Relaxed structures from a DFT study of interstitial H in amorphous In-Si oxide (In:Si = 5:1)

They can include metastable forms and reference structures, such as a clean host or a free molecule. Learned potentials proposed many of the starting structures, and made any amorphous part.

A periodic cell (HIn50O95Si10, charge -1), relaxed in r2SCAN:
156
Lattice="12.6234 0 0 0 12.6234 0 0 0 12.6234" pbc="T T T"
H 2.976 5.071 0.08
O 11.96 8.13 0.094
Si 11.349 4.972 0.218
O 10.28 6.166 0.174
O 8.239 7.825 0.244
O 3.768 10.717 0.897
Si 5.372 10.923 0.876
O 5.304 3.832 1.006
In 3.483 6.748 1.034
O 3.629 1.551 1.156
O 6.333 9.678 1.305
O 10.768 10.172 1.296
In 8.546 9.669 1.353
O 11.002 1.097 1.521
O 5.902 6.354 1.573
O 0.924 10.251 1.649
In 12.214 11.946 1.617
O 11.629 4.402 1.675
O 7.818 0.924 1.774
In 8.936 6.466 1.755
O 7.828 4.576 1.88
Si 6.208 4.816 1.943
O 5.524 12.112 2.009
In 12.272 8.593 2.149
In 3.61 3.24 2.437
In 3.504 12.539 2.474
O 3.042 5.305 2.567
O 1.524 3.08 2.742
In 0.767 4.976 2.654
O 1.055 7.075 2.733
O 3.921 8.013 2.652
O 1.438 0.126 2.776
O 10.791 7.09 2.837
In 7.393 2.521 2.976
O 8.143 8.036 2.979
In 5.958 8.238 2.973
O 8.747 10.897 3.037
In 10.643 1.475 3.434
O 5.828 4.06 3.395
In 7.096 12.008 3.353
O 11.717 12.138 3.645
O 3.276 10.939 3.835
O 9.233 3.035 3.911
O 3.669 1.593 3.957
O 5.948 10.219 3.978
In 2.783 7.098 4.101
O 12.173 9.551 4.092
In 1.081 11.143 4.21
In 1.458 1.76 4.32
Si 10.946 6.338 4.26
O 12.071 5.188 4.378
O 9.407 5.627 4.368
O 6.744 1.138 4.514
In 10.306 10.84 4.451
O 6.396 6.835 4.602
Si 4.529 10.434 4.761
O 9.61 0.374 4.906
O 11.984 2.233 4.864
Si 9.138 4.146 5.094
In 8.231 7.61 5.135
O 3.744 5.622 5.346
O 4.233 8.963 5.371
In 5.842 5.064 5.466
O 10.992 7.344 5.528
O 1.785 3.644 5.573
O 9.098 9.504 5.618
O 1.014 0.194 5.687
In 4.831 1.333 5.718
O 7.673 4.03 5.763
O 4.746 11.708 5.785
O 1.772 7.434 5.857
In 0.099 8.648 5.926
O 4.54 3.417 6.076
Si 3.15 4.311 6.137
O 1.623 10.137 6.07
In 12.293 3.97 6.159
In 11.565 0.668 6.313
In 8.171 0.772 6.31
O 11.311 11.188 6.335
O 10.101 4.045 6.389
O 7.425 11.425 6.513
O 6.901 8.893 6.78
Si 8.086 9.992 6.806
O 8.645 6.76 7.046
In 3.209 8.688 7.094
O 3.31 1.012 7.18
In 2.14 11.86 7.222
O 6.385 1.11 7.302
O 12.32 5.643 7.418
O 9.849 0.714 7.615
O 12.36 2.357 7.573
O 2.903 4.69 7.703
O 6.381 5.436 7.686
In 10.663 6.893 7.745
In 5.562 11.575 7.758
In 8.428 4.685 7.934
O 11.814 8.681 7.909
O 3.629 10.618 8.102
O 8.868 10.042 8.234
In 10.91 10.6 8.244
In 6.72 7.508 8.275
O 4.63 7.38 8.55
O 2.059 7.853 8.579
O 0.605 11.137 8.583
In 1.265 5.851 8.665
In 4.633 5.145 8.885
In 3.469 1.789 9.092
Si 0.216 2.393 9.123
O 8.383 2.977 9.185
O 1.42 1.275 9.332
O 5.11 3.103 9.258
O 9.742 5.798 9.274
In 6.65 1.607 9.37
O 6.059 10.3 9.383
O 4.9 0.273 9.463
In 0.812 9.18 9.462
O 0.719 3.859 9.588
In 9.772 0.81 9.674
O 7.868 12.571 10.022
O 11.696 1.705 10.072
O 2.719 5.696 10.149
O 10.88 11.61 10.082
O 7.355 7.877 10.213
O 0.169 7.278 10.314
In 7.947 10.122 10.268
In 3.558 7.623 10.401
In 0.454 12.193 10.389
O 9.881 8.907 10.465
In 4.349 11.141 10.472
O 2.933 9.579 10.643
O 5.31 5.381 10.865
In 9.284 6.968 11.002
O 3.257 2.629 11.106
O 0.293 10.182 11.235
In 8.659 3.486 11.274
O 2.52 12.091 11.319
In 1.834 4.262 11.428
O 6.824 2.213 11.506
In 5.141 3.44 11.565
O 7.972 5.359 11.616
O 9.46 1.524 11.682
O 10.748 3.865 11.825
In 10.884 10.035 11.832
In 6.455 6.84 11.94
Si 0.389 7.236 11.916
O 5.846 11.562 12.071
O 4.62 7.754 12.181
O 8.649 10.897 12.173
In 7.735 0.305 12.283
In 11.508 1.958 12.344
O 0.187 5.621 12.296
O 0.13 0.174 12.367
In 2.167 1.234 12.4
O 0.813 2.801 12.441
O 1.896 7.69 12.38
In 2.055 10.049 12.526

A periodic cell (HIn50O95Si10, charge -1), relaxed in HSE06:
156
Lattice="12.6234 0 0 0 12.6234 0 0 0 12.6234" pbc="T T T"
H 3 5.029 0.054
O 11.994 8.128 0.116
Si 11.351 4.988 0.2
O 10.284 6.182 0.161
O 8.224 7.825 0.247
O 3.747 10.709 0.911
Si 5.346 10.935 0.889
O 5.303 3.795 1.018
In 3.537 6.73 1.014
O 3.565 1.537 1.18
O 6.317 9.699 1.315
In 8.526 9.682 1.334
O 10.747 10.173 1.271
O 11.027 1.123 1.54
O 5.878 6.324 1.557
O 0.893 10.257 1.623
In 12.205 11.951 1.62
O 11.64 4.425 1.653
In 8.931 6.478 1.741
O 7.779 0.931 1.75
O 7.83 4.59 1.861
Si 6.211 4.797 1.934
O 5.486 12.12 2.022
In 12.273 8.601 2.167
In 3.575 3.233 2.426
O 3.006 5.295 2.502
In 3.48 12.543 2.506
In 0.751 4.977 2.649
O 3.934 7.975 2.656
O 1.424 0.115 2.825
O 1.513 3.095 2.799
O 1.013 7.069 2.797
O 10.781 7.094 2.834
In 7.398 2.512 2.98
O 8.121 8.025 2.978
In 5.954 8.251 2.985
O 8.73 10.89 3.033
In 7.088 12.016 3.318
O 5.858 4.051 3.392
In 10.65 1.475 3.45
O 11.69 12.129 3.635
O 9.229 3.038 3.909
O 3.268 10.96 3.877
O 3.66 1.607 3.971
O 5.94 10.236 3.966
In 2.77 7.067 4.071
O 12.172 9.567 4.105
Si 10.948 6.331 4.248
In 1.051 11.165 4.25
In 1.455 1.759 4.354
O 12.056 5.167 4.372
O 9.41 5.632 4.362
O 6.747 1.125 4.503
In 10.281 10.861 4.464
O 6.384 6.846 4.617
Si 4.54 10.46 4.775
O 9.592 0.381 4.899
O 11.976 2.225 4.885
Si 9.14 4.156 5.086
In 8.217 7.613 5.133
O 3.735 5.577 5.274
In 5.843 5.061 5.45
O 4.264 9 5.401
O 11.025 7.332 5.515
O 1.784 3.623 5.618
O 9.093 9.504 5.621
O 0.993 0.2 5.716
In 4.829 1.334 5.726
O 7.679 4.052 5.757
O 1.81 7.458 5.834
O 4.784 11.728 5.793
In 0.118 8.62 5.903
O 4.549 3.417 6.082
Si 3.158 4.307 6.131
O 1.595 10.145 6.085
In 12.29 3.973 6.165
In 8.159 0.75 6.308
In 11.541 0.696 6.342
O 10.103 4.059 6.378
O 11.261 11.237 6.357
O 7.438 11.411 6.576
O 6.927 8.876 6.806
Si 8.104 9.977 6.833
O 8.669 6.754 7.017
In 3.196 8.716 7.075
O 3.31 0.996 7.189
In 2.132 11.861 7.233
O 6.385 1.109 7.295
O 12.345 5.643 7.422
O 9.819 0.798 7.612
O 12.358 2.364 7.583
O 2.937 4.746 7.681
O 6.39 5.442 7.68
In 10.679 6.884 7.715
In 5.562 11.574 7.773
In 8.435 4.703 7.918
O 11.832 8.669 7.889
O 3.628 10.622 8.088
In 10.938 10.569 8.241
In 6.716 7.493 8.277
O 8.898 10.017 8.251
O 4.647 7.361 8.576
O 2.075 7.862 8.562
O 0.62 11.127 8.6
In 1.296 5.855 8.653
In 4.655 5.134 8.889
In 3.47 1.76 9.1
Si 0.22 2.39 9.128
O 8.347 3.029 9.18
O 5.086 3.086 9.249
O 9.748 5.827 9.247
O 1.417 1.267 9.335
In 6.652 1.63 9.351
O 6.068 10.319 9.406
O 4.904 0.265 9.463
In 0.844 9.182 9.462
O 0.746 3.851 9.578
In 9.782 0.79 9.671
O 7.869 12.613 10.014
O 11.696 1.708 10.071
O 2.724 5.701 10.146
O 10.893 11.601 10.056
O 7.364 7.862 10.2
O 0.214 7.309 10.33
In 7.952 10.092 10.274
In 3.567 7.623 10.386
In 0.448 12.186 10.396
O 9.873 8.9 10.501
In 4.356 11.146 10.488
O 2.951 9.574 10.658
O 5.336 5.337 10.861
In 9.287 6.957 10.988
O 3.264 2.612 11.108
O 0.301 10.176 11.227
In 8.659 3.484 11.253
O 2.512 12.089 11.317
In 1.842 4.255 11.417
O 6.825 2.221 11.491
In 5.136 3.421 11.574
O 7.995 5.359 11.603
O 9.464 1.531 11.668
O 10.742 3.868 11.83
In 10.915 9.996 11.838
In 6.47 6.811 11.92
Si 0.42 7.24 11.93
O 4.641 7.713 12.15
O 5.808 11.581 12.089
O 8.605 10.904 12.158
In 7.728 0.315 12.255
In 11.505 1.965 12.349
O 0.19 5.623 12.273
O 0.117 0.173 12.368
In 2.159 1.229 12.381
O 0.815 2.793 12.417
O 1.919 7.681 12.417
In 2.051 10.046 12.529

A periodic cell (HIn50O95Si10, charge -1), relaxed in r2SCAN:
156
Lattice="12.6234 0 0 0 12.6234 0 0 0 12.6234" pbc="T T T"
In 2.126 10.128 -0.001
O 11.904 8.169 0.132
Si 11.312 4.946 0.247
O 10.226 6.104 0.257
O 8.616 8.13 0.261
O 5.327 4.873 0.535
O 2.955 12.042 0.474
O 4.025 9.599 0.802
In 3.402 7.024 0.893
O 3.977 2.046 1.001
O 2.582 5.048 1.042
Si 5.316 10.55 0.979
O 10.885 10.343 1.235
In 8.713 9.871 1.392
O 11.06 1.125 1.493
O 7.467 3.658 1.506
O 6.548 9.626 1.533
In 12.303 12.029 1.548
O 11.672 4.349 1.683
O 7.596 0.613 1.751
Si 6.35 4.793 1.797
In 9.024 6.79 1.789
O 1.001 10.331 1.817
O 7.006 6.235 2.067
In 12.307 8.708 2.137
O 5.232 11.774 2.077
In 3.457 0.122 2.424
In 3.584 3.535 2.372
In 0.773 5.148 2.443
O 1.336 7.191 2.58
O 4.29 7.337 2.72
O 1.423 0.424 2.845
O 10.991 7.116 2.803
In 7.482 2.265 3.001
O 5.42 4.285 3.081
In 6.199 8.143 3.11
O 8.791 11.035 3.107
O 1.768 3.561 3.231
O 8.393 8.242 3.2
In 6.927 11.821 3.296
In 10.853 1.529 3.43
O 11.745 12.155 3.598
O 9.4 3.015 3.693
O 3.242 11.017 3.799
O 3.736 1.63 3.991
In 2.765 7.377 4.144
O 12.097 9.566 4.075
O 5.882 10.116 4.11
In 1.063 11.244 4.138
O 9.469 5.62 4.202
Si 10.99 6.379 4.239
O 12.179 5.316 4.392
O 6.73 0.959 4.505
In 1.58 1.902 4.487
In 10.309 10.905 4.479
Si 9.021 4.129 4.819
Si 4.406 10.393 4.758
O 12.065 2.356 4.893
O 7.428 3.932 4.863
O 6.499 7.007 4.938
O 9.766 0.526 5.018
O 3.547 5.58 5.037
In 5.744 5.115 5.187
In 8.498 7.635 5.218
O 3.995 8.865 5.216
O 10.834 7.383 5.513
O 0.951 0.277 5.708
O 8.973 9.652 5.728
In 4.9 1.343 5.78
O 1.585 7.476 5.846
O 1.718 3.612 5.941
In 12.591 8.84 5.973
O 1.605 10.194 5.955
O 4.619 11.492 5.955
O 4.483 3.55 6.099
Si 3.071 4.459 6.148
In 12.212 4.095 6.157
In 11.57 0.741 6.341
In 8.232 0.828 6.337
O 9.704 4.034 6.295
O 11.402 11.142 6.276
O 7.354 11.587 6.713
Si 7.999 10.114 6.931
In 3.118 8.433 7.044
O 3.338 0.916 7.116
O 6.685 9.179 7.072
O 6.583 1.693 7.195
O 8.616 6.867 7.176
In 2.065 11.862 7.156
O 12.252 5.708 7.499
O 11.939 2.577 7.61
O 6.464 5.196 7.579
O 9.929 0.416 7.729
O 3.04 5.076 7.66
In 5.512 11.104 7.839
O 11.69 8.787 7.923
In 10.633 6.984 7.951
In 8.507 4.634 8.066
In 6.631 7.348 8.118
O 3.435 10.379 8.093
In 10.793 10.805 8.197
O 8.818 10.101 8.33
O 4.58 7.56 8.361
In 4.845 4.06 8.505
O 0.579 11.098 8.529
O 1.938 7.87 8.656
In 1.264 5.784 8.768
O 1.193 1.296 8.889
Si 0.072 2.475 9.048
H 3.196 10.158 9.046
In 3.35 1.56 9.124
O 5.06 0.135 9.218
In 6.675 1.514 9.33
O 8.426 2.911 9.324
O 9.74 5.771 9.377
In 0.603 9.177 9.475
O 0.706 3.851 9.616
O 5.952 10.192 9.67
In 9.756 0.823 9.772
O 7.868 12.548 10.047
O 11.669 1.757 10.115
O 7.288 7.602 10.127
O 10.936 11.627 10.125
In 3.53 7.706 10.204
O 12.586 7.32 10.332
In 7.901 9.927 10.343
In 0.489 12.261 10.266
O 5.474 4.535 10.422
O 2.533 5.822 10.426
O 9.868 8.866 10.42
O 2.687 12.608 10.51
O 3.037 9.756 10.594
In 4.451 11.359 10.743
O 3.225 2.702 11.022
In 9.227 6.982 11.114
O 0.379 10.251 11.272
In 6.206 6.188 11.412
O 6.704 2.03 11.496
In 8.562 3.382 11.474
In 1.849 4.304 11.607
O 9.435 1.486 11.794
O 8.008 5.311 11.752
In 10.882 10.064 11.771
O 10.729 3.838 11.858
Si 0.314 7.283 11.909
O 4.657 7.372 11.899
In 5.027 3.122 11.988
O 8.695 10.902 12.116
O 0.224 0.2 12.266
In 7.712 0.196 12.293
In 2.281 1.203 12.337
In 11.58 1.971 12.325
O 0.121 5.67 12.325
O 1.815 7.835 12.311
O 5.849 11.369 12.267
O 0.912 2.776 12.586

A periodic cell (HIn50O95Si10, charge -1), relaxed in HSE06:
156
Lattice="12.6234 0 0 0 12.6234 0 0 0 12.6234" pbc="T T T"
In 2.129 10.141 0.013
O 11.914 8.173 0.162
Si 11.311 4.965 0.254
O 10.209 6.109 0.265
O 8.612 8.142 0.264
O 5.327 4.858 0.538
O 2.874 12.067 0.538
O 4.038 9.647 0.761
In 3.408 6.993 0.883
O 3.967 2.066 0.991
O 2.564 5.053 1.043
Si 5.314 10.598 0.967
O 10.869 10.374 1.184
In 8.71 9.907 1.344
O 11.1 1.159 1.503
O 6.549 9.678 1.525
In 12.289 12.033 1.529
O 7.415 3.635 1.566
O 7.625 0.571 1.719
O 11.685 4.381 1.687
Si 6.326 4.793 1.819
In 9.014 6.817 1.792
O 0.97 10.333 1.814
O 7.001 6.232 2.042
O 5.22 11.807 2.076
In 12.308 8.702 2.158
In 3.568 3.55 2.336
In 3.437 0.119 2.456
In 0.769 5.147 2.476
O 1.309 7.177 2.641
O 4.266 7.387 2.7
O 10.967 7.122 2.824
O 1.413 0.435 2.889
In 7.529 2.202 2.983
O 5.349 4.359 3.084
In 6.191 8.152 3.09
O 8.782 10.993 3.108
O 1.786 3.571 3.244
O 8.358 8.225 3.208
In 6.925 11.792 3.271
In 10.877 1.534 3.437
O 11.727 12.146 3.575
O 9.396 2.999 3.709
O 3.232 11.02 3.809
O 3.732 1.607 4.022
O 12.068 9.566 4.079
O 5.859 10.108 4.089
In 1.034 11.273 4.134
O 9.46 5.612 4.218
In 2.772 7.385 4.151
Si 10.973 6.371 4.251
O 12.159 5.307 4.404
O 6.746 0.926 4.474
In 1.591 1.911 4.505
In 10.302 10.908 4.478
Si 9.003 4.122 4.823
Si 4.396 10.395 4.758
O 12.071 2.363 4.898
O 7.413 3.94 4.852
O 6.478 7.002 4.917
O 9.771 0.528 5.009
O 3.558 5.621 5.103
In 5.734 5.115 5.162
In 8.466 7.629 5.213
O 3.98 8.877 5.231
O 10.841 7.371 5.526
O 0.938 0.302 5.731
O 8.98 9.633 5.733
In 4.897 1.331 5.788
O 1.735 3.632 5.94
O 1.607 7.505 5.855
O 1.567 10.229 5.909
O 4.641 11.49 5.949
In 12.608 8.839 5.957
O 4.494 3.557 6.095
In 12.237 4.094 6.162
Si 3.09 4.464 6.175
In 8.234 0.787 6.324
In 11.562 0.752 6.343
O 9.679 4.027 6.3
O 11.38 11.168 6.278
O 7.371 11.553 6.727
Si 8.02 10.086 6.945
O 3.334 0.892 7.136
In 3.165 8.372 7.059
O 6.71 9.15 7.091
In 2.071 11.842 7.128
O 6.581 1.638 7.161
O 8.619 6.873 7.16
O 12.267 5.698 7.505
O 11.99 2.569 7.604
O 6.486 5.199 7.618
O 9.922 0.445 7.716
O 3.054 5.037 7.702
In 5.53 11.09 7.827
In 10.645 6.983 7.903
O 11.714 8.784 7.909
In 8.521 4.645 8.059
In 6.649 7.329 8.139
O 3.45 10.34 8.057
In 10.814 10.788 8.186
O 8.847 10.087 8.338
O 4.602 7.54 8.389
In 4.882 4.04 8.521
O 0.624 11.087 8.534
O 1.956 7.849 8.656
In 1.271 5.775 8.777
O 1.195 1.301 8.973
H 3.21 10.129 9.003
In 3.364 1.52 9.142
Si 0.071 2.479 9.066
O 5.068 0.098 9.199
In 6.655 1.529 9.301
O 8.399 2.939 9.3
O 9.747 5.806 9.348
In 0.641 9.173 9.467
O 0.7 3.859 9.622
O 5.989 10.187 9.658
In 9.764 0.804 9.759
O 7.865 12.605 10.024
O 11.626 1.8 10.104
O 7.294 7.592 10.142
O 10.963 11.619 10.094
In 3.534 7.687 10.214
In 7.916 9.873 10.342
In 0.52 12.24 10.271
O 5.405 4.583 10.441
O 12.606 7.366 10.358
O 9.869 8.851 10.445
O 2.486 5.844 10.461
O 2.72 12.586 10.544
O 3.049 9.734 10.582
In 4.472 11.317 10.71
O 3.222 2.697 11.016
In 9.233 6.967 11.114
O 0.4 10.244 11.265
In 8.575 3.374 11.42
In 6.213 6.18 11.43
O 6.703 2.059 11.479
In 1.833 4.294 11.601
O 8.012 5.291 11.715
In 10.909 10.054 11.75
O 9.436 1.491 11.775
O 10.724 3.845 11.885
Si 0.326 7.299 11.931
O 4.658 7.354 11.905
In 5.022 3.129 11.971
O 8.666 10.909 12.071
O 0.2 0.204 12.243
In 7.704 0.212 12.252
In 2.285 1.208 12.335
In 11.576 1.977 12.313
O 0.109 5.684 12.316
O 5.821 11.428 12.258
O 1.818 7.847 12.366
O 0.912 2.766 12.569

A periodic cell (In50O95Si10), relaxed in r2SCAN:
155
Lattice="12.6234 0 0 0 12.6234 0 0 0 12.6234" pbc="T T T"
O 11.946 8.152 0.137
In 2.091 10.178 0.073
Si 11.339 4.948 0.234
O 10.258 6.108 0.252
O 8.694 8.153 0.287
O 5.389 4.796 0.489
O 2.908 12.06 0.56
O 3.96 2.09 0.91
O 3.957 9.541 0.897
O 2.615 5.071 1
In 3.371 7.111 0.999
Si 5.268 10.504 0.953
O 10.873 10.324 1.276
In 8.683 9.867 1.444
O 11.05 1.15 1.531
O 7.575 3.692 1.506
O 6.514 9.581 1.493
In 12.265 12.031 1.589
O 11.733 4.352 1.662
O 7.531 0.675 1.773
Si 6.4 4.777 1.768
In 9.044 6.78 1.79
O 0.969 10.336 1.862
O 6.998 6.253 1.998
O 5.223 11.755 2.038
In 12.291 8.71 2.161
In 3.615 3.551 2.334
In 3.445 0.082 2.478
In 0.807 5.171 2.458
O 1.4 7.207 2.593
O 11.012 7.1 2.811
O 4.302 7.308 2.813
O 1.406 0.417 2.886
In 7.453 2.328 3.038
O 5.482 4.228 3.045
In 6.209 8.137 3.097
O 8.76 11.087 3.117
O 1.798 3.563 3.197
O 8.409 8.249 3.189
In 6.89 11.868 3.298
In 10.824 1.542 3.468
O 11.726 12.173 3.637
O 9.386 3.03 3.752
O 3.205 10.969 3.8
O 3.742 1.632 3.972
O 12.086 9.59 4.095
O 5.882 10.12 4.081
O 9.47 5.63 4.225
In 2.796 7.387 4.243
In 1.037 11.253 4.182
Si 10.994 6.379 4.257
O 12.188 5.321 4.411
O 6.739 1.002 4.536
In 1.562 1.906 4.465
In 10.275 10.936 4.502
Si 4.423 10.428 4.744
O 12.055 2.352 4.923
O 7.415 3.952 4.912
Si 9.008 4.153 4.868
O 6.524 6.996 4.901
O 9.76 0.534 5.056
O 3.557 5.551 5.065
In 8.493 7.657 5.219
In 5.751 5.133 5.279
O 4.025 8.929 5.311
O 10.827 7.401 5.515
O 8.949 9.681 5.718
O 0.969 0.287 5.751
In 4.909 1.394 5.782
O 4.671 11.641 5.828
O 1.71 3.569 5.903
O 1.575 7.543 5.894
In 12.527 8.853 5.989
O 1.56 10.222 6.033
O 4.49 3.533 6.136
Si 3.074 4.387 6.129
In 12.21 4.096 6.174
O 11.376 11.139 6.311
In 11.569 0.738 6.379
In 8.229 0.865 6.362
O 9.674 4.074 6.351
O 7.348 11.623 6.73
Si 7.979 10.142 6.926
O 6.657 9.207 7.029
In 2.952 8.777 7.069
O 3.362 1.013 7.179
O 8.63 6.936 7.196
In 2.068 11.908 7.227
O 6.581 1.704 7.258
O 12.224 5.73 7.496
O 11.922 2.607 7.643
O 2.889 5.023 7.626
O 6.43 5.343 7.589
O 9.916 0.446 7.761
In 5.464 11.196 7.761
In 10.621 7.013 7.978
O 11.732 8.787 7.975
In 8.443 4.662 8.109
O 3.487 10.558 8.11
In 6.746 7.495 8.202
In 10.796 10.772 8.244
O 8.802 10.092 8.322
O 4.678 7.333 8.631
O 0.542 11.138 8.571
O 2.024 7.902 8.693
In 4.57 5.214 8.782
In 1.19 5.87 8.788
O 1.15 1.308 8.905
Si 0.056 2.516 9.077
In 3.25 1.437 9.184
O 5.059 0.271 9.295
In 6.774 1.486 9.353
O 8.435 2.923 9.355
O 9.706 5.805 9.394
In 0.72 9.254 9.536
O 0.709 3.896 9.627
O 5.967 10.224 9.56
In 9.778 0.832 9.805
O 7.901 12.486 10.088
O 11.675 1.782 10.156
O 7.29 7.649 10.226
O 10.903 11.636 10.16
O 5.601 4.457 10.344
O 2.76 5.723 10.261
O 0.042 7.312 10.3
In 0.414 12.279 10.32
In 3.491 7.809 10.357
O 9.858 8.918 10.418
In 7.897 10.076 10.353
In 4.372 11.246 10.576
O 2.619 12.567 10.573
O 3.301 2.716 10.841
O 2.921 9.753 10.756
In 9.222 7.032 11.13
O 0.331 10.27 11.33
O 6.735 2.014 11.485
In 8.584 3.392 11.519
In 6.226 6.178 11.482
In 1.909 4.331 11.575
O 9.435 1.487 11.82
O 8.033 5.323 11.761
In 10.855 10.05 11.817
In 5.047 3.076 11.944
O 10.738 3.83 11.869
Si 0.328 7.263 11.897
O 4.657 7.315 11.983
O 1.853 7.745 12.247
O 8.666 10.926 12.187
O 5.727 11.27 12.191
O 0.206 0.217 12.321
In 7.71 0.209 12.344
O 0.142 5.643 12.258
In 2.293 1.191 12.353
In 11.597 1.989 12.371
O 0.973 2.781 12.505
